PBE0-D3(BJ)//ωB97X-D3(BJ) predicts that the gas-phase ion-pair formation e⁻ + MoCl5(OMe2) → MoCl5⁻ + Me2O⁺ + e⁻ (remark: not checked against measurements) has an E<sub>th</sub> (thermochemical, 0 K) of 6.09 eV.
ωB97M-V//ωB97X-D3(BJ) gives the gas-phase dissociative electron attachment e⁻ + BMe(NEtMe) → BMe + NEtMe⁻ (remark: not checked against measurements) an E<sub>th</sub> (thermochemical, 0 K) of 3.42 eV.
PBE0-D3(BJ)//ωB97X-D3(BJ) gives the HfCl(OH) + Cl⁺ + 2e⁻ channel in the electron ionization of gas-phase HfCl<sub>2</sub>(OH) (remark: not checked against measurements; the spin-orbit correction may lower a closed shell slightly too much) an E<sub>th</sub> (thermochemical, 0 K) of 18.28 eV.
B2GP-PLYP-D3(BJ)//ωB97X-D3(BJ) predicts that the electron-impact fragmentation of POI<sub>2</sub> gas into the cation PI<sub>2</sub>⁺ and the atomic anion O⁻ (remark: not checked against measurements) has an E<sub>th</sub> (thermochemical, 0 K) of 11.50 eV.
B2GP-PLYP-D3(BJ)//ωB97X-D3(BJ) gives the electron-impact fragmentation of ZnH(NiPr<sub>2</sub>) gas into the cation Zn(NiPr<sub>2</sub>)⁺ and the atomic anion H⁻ (remark: not checked against measurements; a ground state's spin is unsure) an E<sub>th</sub> (thermochemical, 0 K) of 9.86 eV.
CCSD(T)//ωB97X-D3(BJ) predicts that the gas-phase dissociative ionization e⁻ + GeH2MeCl → GeH2Cl + CH3⁺ + 2 e⁻ (remark: not checked against measurements) has an E<sub>th</sub> (thermochemical, 0 K) of 13.22 eV.
ωB97M-V//ωB97X-D3(BJ) gives the gas-phase dissociative ionization e⁻ + Cu(acac)(SMe2) → Cu(SMe2)⁺ + acac + 2 e⁻ (acac: acetylacetonato) (remark: not checked against measurements) an E<sub>th</sub> (thermochemical, 0 K) of 9.70 eV.
r²SCAN-D4//ωB97X-D3(BJ) gives gas-phase negative ion formation via e⁻ + SiF<sub>2</sub>Br<sub>2</sub> → SiF<sub>2</sub>Br⁻ + Br (remark: not checked against measurements) an E<sub>th</sub> (thermochemical, 0 K) of 1.48 eV.
PBE0-D3(BJ)//ωB97X-D3(BJ) predicts that the gas-phase ion-pair formation e⁻ + AlCl2(NEt2) → AlCl2⁻ + NEt2⁺ (rearranged) + e⁻ (remark: not checked against measurements) has an E<sub>th</sub> (thermochemical, 0 K) of 6.68 eV.
r²SCAN-D4//ωB97X-D3(BJ) predicts that the gas-phase electron-impact dissociative ionization Rh(CO)(NH<sub>3</sub>) + e⁻ → CO⁺ + Rh(NH<sub>3</sub>) + 2e⁻ (remark: not checked against measurements) has an E<sub>th</sub> (thermochemical, 0 K) of 16.89 eV.
r²SCAN-D4//ωB97X-D3(BJ) gives the gas-phase dissociative electron attachment e⁻ + SiMe2Ph → SiMePh⁻ + CH3 (remark: not checked against measurements) an E<sub>th</sub> (thermochemical, 0 K) of 1.63 eV.
ωB97M-V//ωB97X-D3(BJ) gives the gas-phase ion-pair formation e⁻ + PCl2(NEtMe) → PCl2⁻ + NEtMe⁺ (rearranged) + e⁻ (remark: not checked against measurements) an E<sub>th</sub> (thermochemical, 0 K) of 6.68 eV.
r²SCAN-D4//ωB97X-D3(BJ) predicts that the gas-phase ion-pair formation e⁻ + WF2 → WF⁺ + F⁻ + e⁻ (remark: not checked against measurements; a ground state's spin is unsure) has an E<sub>th</sub> (thermochemical, 0 K) of 10.83 eV.
CCSD(T)//ωB97X-D3(BJ) gives the gas-phase dissociative ionization e⁻ + LaCl2(NHMe) → LaCl2 + NHMe⁺ (rearranged) + 2 e⁻ (remark: not checked against measurements) an E<sub>th</sub> (thermochemical, 0 K) of 9.94 eV.
r²SCAN-D4//ωB97X-D3(BJ) gives the gas-phase dissociative ionization e⁻ + Si(NH2)(NMe2) → Si(NMe2)⁺ + NH2 + 2 e⁻ (remark: not checked against measurements) an E<sub>th</sub> (thermochemical, 0 K) of 10.56 eV.
B2GP-PLYP-D3(BJ)//ωB97X-D3(BJ) gives the gas-phase dissociative electron attachment e⁻ + SnMe2(iPr) → SnMe2 + iPr⁻ (remark: not checked against measurements) an E<sub>th</sub> (thermochemical, 0 K) of 1.65 eV.
PBE0-D3(BJ)//ωB97X-D3(BJ) predicts that the gas-phase dissociative electron attachment e⁻ + Ga(NHMe)3 → Ga(NHMe)2⁻ + NHMe (remark: not checked against measurements) has an E<sub>th</sub> (thermochemical, 0 K) of 1.87 eV.
B2GP-PLYP-D3(BJ)//ωB97X-D3(BJ) predicts that the gas-phase ion-pair formation e⁻ + ZnEt(OEt) → Zn(OEt)⁻ + C2H5⁺ + e⁻ (remark: not checked against measurements) has an E<sub>th</sub> (thermochemical, 0 K) of 9.34 eV.
CCSD(T)//ωB97X-D3(BJ) gives the electron-impact fragmentation of MoO<sub>2</sub>Cl<sub>2</sub> gas into the cation MoO<sub>2</sub>Cl⁺ and the atomic anion Cl⁻ (remark: not checked against measurements; some of this molecule's thresholds have a large triples correction) an E<sub>th</sub> (thermochemical, 0 K) of 9.96 eV.
CCSD(T)//ωB97X-D3(BJ) gives the gas-phase dissociative electron attachment e⁻ + TeOBr → TeBr + O⁻ (remark: not checked against measurements) an E<sub>th</sub> (thermochemical, 0 K) of 2.16 eV.
PBE0-D3(BJ)//ωB97X-D3(BJ) predicts that the gas-phase ion-pair formation e⁻ + TMDSO → CH3SiHOSiH(CH3)2⁺ (rearranged) + CH3⁻ + e⁻ (parent molecule: 1,1,3,3-tetramethyldisiloxane) (remark: not checked against measurements) has an E<sub>th</sub> (thermochemical, 0 K) of 10.02 eV.
ωB97M-V//ωB97X-D3(BJ) predicts that the gas-phase dissociative electron attachment e⁻ + ZrCl(OEt) → ZrCl + OEt⁻ (remark: not checked against measurements; a ground state's spin is unsure) has an E<sub>th</sub> (thermochemical, 0 K) of 3.61 eV.
ωB97M-V//ωB97X-D3(BJ) predicts that the gas-phase dissociative electron attachment e⁻ + Co(CO)(NO)(CNMe) → Co(CO)(CNMe)⁻ + NO (CNMe: methyl isocyanide) (remark: not checked against measurements; spin-contaminated; a ground state's spin is unsure) has an E<sub>th</sub> (thermochemical, 0 K) of 1.05 eV.
ωB97M-V//ωB97X-D3(BJ) gives the gas-phase dissociative electron attachment e⁻ + HBr → Br⁻ + H (remark: not checked against measurements) an E<sub>th</sub> (thermochemical, 0 K) of 0.39 eV.